At the HSE06 hybrid DFT level, AgBiGe (P3m1, #156) (lattice fixed to that of AuGeBi) shows a calculated band gap of 0.00 eV.

At the PET-OMat-S+D3(BJ) (machine-learned potential) level, BeS4Zn3 (I-42m, #121) shows a cell volume per atom of 17.9 Å³/atom.

At the HSE06 hybrid DFT level, Au2TlY (Fm-3m, #225) shows a calculated band gap of 0.00 eV.

According to r2SCAN+D3(BJ), Ag3InMg4 (P4/mmm, #123) has a near-Fermi-level density of states (DOS, window half-width ≈ 0.2 eV) of 0.245 states/eV per atom.

At the DFT-LDA level, O6PtSrW (P312, #149) shows a lowest optical phonon frequency at Γ (imaginary shown as negative) of 95.69 cm^-1, a mean clamped-ion dielectric constant of 5.309 and a n∞ (orientational average) of 2.304.

According to r2SCAN+D3(BJ), CuF6Te (Fm-3m, #225) has a near-Fermi-level density of states (DOS, window half-width ≈ 0.2 eV) of 0.176 states/eV per atom.

According to HSE06 hybrid DFT, Au2BaMgO8V2 (P-3, #147) has a calculated lowest direct band-gap energy E_dir of 3.705 eV.

At the HSE06 hybrid DFT level, CdPb3S2Se2 (R3m, #160) (uniaxially strained by -4.5% along [11-20]) shows a calculated band gap of 0.97 eV.

According to MS2, AuP2Zr6 (P-62m, #189) (remark: doubtful: it includes the strain energy of another functional's geometry) has a formation enthalpy of -0.85 eV/atom.

At the HSE06+D3(BJ) level, PtS2SeSnTe (C2/m, #12) (+2.4% strain along [010], no Poisson relaxation) shows a calculated band gap of 0.98 eV.

At the r2SCAN meta-GGA level, BaMgAu2Sn (I-4m2) (remark: without LO-TO splitting) shows a highest Γ-point phonon frequency of 199 cm^-1.

According to DSH, AlInN4Sc2 (Pm, #6) has a calculated band gap of 3.33 eV.